Crystal; Symmetry; System; Method; Work function φ [eV]
Si3C; P-4m2, no. 115; (100) slab, outermost layer 2 Si, subsurface SiC; r2SCAN; 5.2
Sc2PdCu; P4/mmm; (001) surface, ending in Cu over Sc; r2SCAN; 4.4
SnSr2BaO; P4/mmm, no. 123; (001) slab, outermost layer Sr2O, subsurface BaSn; r2SCAN+rVV10; 2.9
Fe4GdB; P6/mmm, no. 191; (0001) slab, outermost layer GdFe2, subsurface 3 Fe; r2SCAN; 3.9